DFT results

DFT (r2SCAN) gives zircon-type TaBO₄ an E_f of -2.9 eV per atom.